DFT results

| Formula | System | Functional | Remark | Mean ICOHP in the starting surface of the zirconium–nitrogen back bonds that remain intact, surface Zr subsequently bonded to 1 added O [eV] | Mean ICOHP per intact Zr–N back bond in the modified surface, surface Zr carrying 1 added O [eV] |
|---|---|---|---|---|---|
| initially bare ZrN(100), after replacing 2.4 N per nm² by 2 O each | 0.84 nm² cell | r2SCAN+rVV10 | a rebuilt layer, which a real surface needn't reach; from a provisional projection | -3.42 | -3.65 |